First-principles data

Compound	System	Theory	Remark	Contact hyperfine parameter for O-17 [MHz]	Principal ¹⁷O HFCC (smallest in magnitude) [MHz]	¹⁷O HFC tensor principal value of intermediate magnitude [MHz]	¹⁷O hyperfine tensor eigenvalue of greatest magnitude [MHz]
amorphous InGaZnO4 of low density (5.24 g/cm³)	O atom (neighbours Ga at 1.83 Å (which has 3 O), Ga at 1.87 Å (4 O), Zn at 1.94 Å (4 O); 2.93 Å from the defect) at an O vacancy (charge +1; the missing O was bonded to 2 In and 1 Ga; nearest metals Ga at 1.8 Å, In at 2.3 Å, In at 2.4 Å, Ga at 3.2 Å and In at 3.4 Å)	LAK on r2SCAN geometries	not checked against measurements; a learned potential made the glass; this form is never the stable one in HSE06	-62.4	-49.4	-49.7	-88.2